DFT results

| formula | symmetry | case | theory | remark | result |
|---|---|---|---|---|---|
| amorphous indium gallium zinc oxide with an atomic ratio of In:Ga:Zn = 2:1:2 | - | O atom (bonded to 3 In and 1 Ga; 3.02 Å from the defect) at an O vacancy holding one H (charge +1; as H on metal; the missing O was bonded to 3 In and 1 Ga; nearest metals Ga at 1.9 Å, In at 2.2 Å, In at 2.4 Å, In at 2.5 Å and Ga at 3.4 Å) | HSE06 on r2SCAN geometries | such values missed their lab check; a learned potential made the glass | nuclear quadrupole coupling constant C_Q of ¹⁷O -2.14 MHz |
| Ta_4 on α-cristobalite SiO₂(101) with 4.9 F/nm² | - | not reacted with the substrate | DFT-PBEsol | the same calculation in r2SCAN+rVV10 missed its lab check; rests on an intact structure that is metastable against reacting with the surface | energy of the heaped or upright form less the flat-lying form -1.03 eV |
| TiSi₂ (titanium disilicide) | Fddd, no. 70 | Al dopant on a Si site (Al_Si), rich limits from the elemental reference phases or the onset of spontaneous vacancy formation, neglecting secondary compound phases | DFT (r2SCAN) | not checked against measurements | heat of solution of bulk aluminum at the Ti-rich limit -0.44 eV; heat of solution of bulk aluminum at the Si-rich limit 0.35 eV |
| a regular Si-O bond near the interface of orthorhombic Hf0.5Zr0.5O2(100) on amorphous SiO2 | - | 0.6 Å into the amorphous SiO2 from interface 1, total charge 0, reaction: among the atoms of Si-O + HF, a step that breaks Hf-O, Hf-O, Si-O, Si-F and O-H and forms Hf-O, Hf-O, Si-F, Si-O and O-H | DFT (r2SCAN) | one path at one site in one model; a more direct path may be much lower; may include a change elsewhere in the stack; more than one step, with one saddle converged; not checked against measurements | apparent activation energy relative to the separated neutral site and gas-phase HF 1.04 eV |
| Ru atom inserted into amorphous TiO₂ | - | EF halfway between the valence and conduction band edges | r2SCAN+rVV10 on r2SCAN geometries | not checked against measurements; a learned potential made the glass | charge state with the lowest formation energy 4 e |
| H_i in a-In-Sn-Zn-O (In:Sn:Zn = 3:1:2) | - | q = -1, hydroxyl, d(O–In) = 2.14, 2.26 Å, d(O–Zn) = 2.19 Å, d(H···O) = 1.59 Å to the next O | DFT (r2SCAN) | a learned potential made the glass; this method's wavenumbers just missed their lab check | harmonic ν(O-H) 3022 cm-1; bond length d(O-H) 0.997 angstrom; Bader charge of H 0.63 e |
| 2-cation-layer free-standing (0001) slab of hexagonal wurtzite AlN (P63mc) | - | 2×2 cell, with 3 × (OH⁻ added on the positive face and H⁺ added on the negative face) per 33 Å² cell, faces named by its polarization as cut | r2SCAN+rVV10 | not checked against measurements; the film left that phase as it relaxed, and what it became depends on the search; the phase may yet survive in DFT; sensitive to the arrangement of H; the k-mesh can miss a band edge | ionization energy at the positive polar face 4.89 eV; ionisation potential at the negatively polarised face 4.30 eV; EA (positive polar face) 1.71 eV; electron affinity (EA) on the face with negative polarisation charge 1.12 eV; calculated electronic band gap (counting any surface states) 3.18 eV |
| aqueous conversion of [Ni(CHO2)(H2O)5]⁺ (octahedral, triplet, ligand bound by 1 carboxyl O) to [Ni(CHO2)(H2O)4]⁺ (octahedral, triplet, ligand bound by 2 carboxyl O) | - | balanced by liquid water; ligand, in any protonation state: formate | LC-ωPBE-D3(BJ)/SMD//B3LYP-D4 with no outer waters | not checked against measurements | Gibbs energy change under standard-state conditions at 25 °C 7.5 kJ mol⁻¹ |
| amorphous indium zinc oxide (5:1 In:Zn) with one O replaced by N | - | where the host O had one 1.90 Å bond to Zn and two bonds to In of 2.09 and 2.22 Å | HISS | a learned potential made the glass; not checked against measurements, and a related check on crystals missed; one site in one model | reaction energy ΔE for V_O (charge 0) + ½N₂ → filled site (charge -1) with EF at the conduction band minimum (negative if favourable) -0.40 eV; reaction energy ΔE for V_O (charge +2) + ½N₂ → filled site (charge -1) with EF at the conduction band minimum (negative if favourable) 2.39 eV |
| surface decomposition of SiBrN(CH₃)₂* to SiN(CH₃)₂* + Br* on the Si termination of tetragonal-phase WSi₂(112) | - | - | RPBE//rev-vdW-DF2 | not checked against measurements | reaction energy with each species adsorbed separately -0.27 eV |
| one carbon atom replacing a host atom in the outermost atomic plane of the stepped (211) face of rhodium | - | C does not stay on-site when relaxed | RPBE on rescaled rev-vdW-DF2 geometries | the same calculation in rev-vdW-DF2 missed its lab check on pure metals | substitution energy E_subst with CH₄ gas minus 2 H₂ as the C source and solid Rh as the Rh sink 1.66 eV; solute segregation energy (zero at the corresponding site 4.5 Å deep, negative where this site is more stable) -1.89 eV |
| amorphous indium zinc oxide (2:1 In:Zn) with one O replaced by Cl | - | O site, d(O–Zn) = 2.07, 2.10 Å and d(O–In) = 2.17, 2.32 Å in the defect-free cell, EF = E_CBM, chemical potentials from ½Cl₂ and ½O₂ | DD-PBE0 | a learned potential made the glass; not checked against measurements; one site in one model | E_f (q = +1) 0.74 eV |
| short-circuited Pt(111)/HfO₂(001)/Pt(111) capacitor with a polar Pca2_1 film | - | 8 cation layers thick, fcc Pt strained to match the film, abrupt interfaces, single domain, polarization referenced to cubic fluorite | PBEsol with a finer k-mesh on r2SCAN+rVV10 geometries | the same calculation in r2SCAN+rVV10 missed its lab check; the electrode is strained by up to 6.2%; an electrode reconstructed; includes any change in the interface's bonding | change in electron Schottky barrier height on polarization reversal (P away from minus toward the electrode) -0.22 eV |
| the reaction CHCHO* → C2H2* + O* on Mo(110) | - | - | harmonic transition-state theory on r2SCAN+rVV10//rev-vdW-DF2 | the same calculation in rev-vdW-DF2 missed its lab check on barriers | log10 k_fwd (s⁻¹) at 200 °C 13.0; log10 k_fwd (s⁻¹) at 300 °C 13.1; log10 k_fwd (s⁻¹) at 400 °C 13.1; lg(k_rev/s⁻¹) at 300 °C, site-normalised, unit coverages -9.6 |
| loss of the N(CH₃)₂ ligand from W(N(CH₃)₂)* to the W(110) surface, leaving W* | - | - | optB88-vdW//rev-vdW-DF2 | this method puts whole depositions too far uphill | reaction energy with each species adsorbed separately -0.10 eV |
| elementary step AlI* → Al* + I* on the Al-terminated (110) surface of Al₃Ta | - | - | rev-vdW-DF2 | this method missed its lab check; the saddle has no imaginary mode on a rigid slab | transition-state energy referenced to the vapor-phase reactant -1.58 eV |
| formation of [Cd(C₅H₇O₂)(H₂O)₅]⁺ from [Cd(H₂O)₇]²⁺ and C₅H₇O₂⁻ with release of 2 H₂O in aqueous solution | - | ligand, in any protonation state: acetylacetonate | PBE0-D3(BJ)/SMD//B3LYP-D4 with no outer waters | the same calculation in ωB97M-V/SMD missed its lab check; the method's mean absolute error on like measurements is 8.8 log units | log10 of the stability constant at 25 °C 9.4 |
| diamond cubic Si | Fd-3m | interstitial Zn, charge +1, 1 unpaired electron, no free-carrier scattering | PBEsol (partly with r2SCAN force constants) + T-matrix and Boltzmann transport | the same calculation in r2SCAN missed its lab check on dopants that give free carriers; leaves out scattering by the defect's spin or reorientation | phonon thermal conductivity at 300 K and a defect density of 1 × 10¹⁷ cm⁻³ 131 W/(m·K); phonon heat conductivity for 1 × 10¹⁸ defects per cubic centimetre at 300 K 127 W/(m·K); κL at 300 K with 1 × 10¹⁹ defects/cm³ 108 W/(m·K); κL at 300 K with 1 × 10²⁰ defects/cm³ 65.1 W/(m·K); phonon thermal conductivity at 300 K and a defect density of 1 × 10²¹ cm⁻³ 26.0 W/(m·K) |
| the aqueous cleavage of the Si-F bond of Si(OSiH3)(OH)2-F (a cluster model of fluorinated SiO2) by water (helped by HF) | - | 3 further explicit waters, etchant at 1 mol/L, associative path | ωB97M-V/SMD//B3LYP-D4 | this method missed its lab check; the change with temperature is unreliable | effective activation Gibbs energy at 80 °C (maximum rise above the lowest preceding minimum, reactants included) 87.4 kJ mol⁻¹; log₁₀(k_TST/s⁻¹) per bond (80 °C, [etchant] = 1 M) -0.1 |
| pair of neutral Zn and Cd atoms in vacuum | - | lowest potential curve found, separated-atom asymptote set to zero | scalar-relativistic LDA | not checked against measurements | energy relative to the separated atoms at R = 0.8 Å 402.5 eV; energy relative to the separated atoms at R = 0.9 Å 254.5 eV; energy relative to the separated atoms at R = 1 Å 162.8 eV; energy relative to the separated atoms at R = 1.1 Å 103.9 eV; energy relative to the separated atoms at R = 1.2 Å 65.99 eV; energy relative to the separated atoms at R = 1.3 Å 42.41 eV |
| m-hafnium oxide | - | Cr dopant on a Hf site (Cr_Hf), most favourable atomic arrangement for each defect charge | DD-r2SCAN | not checked against measurements | ΔV_rel (q = -2, EF = EV) 4.9 Å3; relaxation volume of the defect with charge -2, electron chemical potential at the CBM 2.4 Å3 |
| restructured a-InGaZnO₄ with OH groups after adsorption of 5.2 HCl molecules per nm² | - | removal of one surface atom as GaCl3(g), cell area 1.16 nm² | RPBE//r2SCAN+rVV10 | not checked against measurements; a rebuilt layer, which a real surface needn't reach; an upper bound; one patch of a glass that a learned potential made | removal energy at the easiest site found, with any ligands taken from the surface 2.25 eV |
| CsCl-type RhBe | - | - | TASK | not checked against measurements | ballistic conductance per unit area across the (001) plane 1.34 ×10¹⁵ S/m²; ballistic conductance per unit area across the (110) plane 1.36 ×10¹⁵ S/m²; ballistic conductance per unit area across the (111) plane 1.37 ×10¹⁵ S/m²; ballistic conductance per area, mean over all planes 1.35 ×10¹⁵ S/m² |
| bare a-Al₂O₃ | - | tetrakis(ethylmethylamido)hafnium adsorbed, supercell area 1.11 nm², p_gas = 10 Pa | transition-state theory on rev-vdW-DF2//r2SCAN+rVV10 | this method missed its lab check on desorption; crowded by its periodic images; includes a rearrangement of the surface; one patch of a glass that a learned potential made | log10 of the equilibrium fractional coverage by the intact molecule at 250 °C, ignoring reactions 0.0 |